Calculated properties

alpha-Al2O3, substitutional gallium on the aluminum site next to substitutional lanthanum on the aluminum site (Ga_Al–La_Al), charge state +1, total spin 1/2, approximate point group C1 by PBEsol on HSE06 geometries => net spin on all the Al atoms -0.01 electrons, net spin on all the Ga atoms 0.00 electrons, net spin on all the La atoms 0.04 electrons, net spin on all the O atoms 0.97 electrons
2H-AlN, substitutional beryllium on the aluminum site next to substitutional carbon on the nitrogen site (Be_Al–C_N), charge state -1, total spin 1/2, approximate point group C3v by HSE06 => net spin on all the Al atoms 0.07 electrons, net spin on all the Be atoms 0.09 electrons, net spin on all the C atoms 0.65 electrons, net spin on all the N atoms 0.19 electrons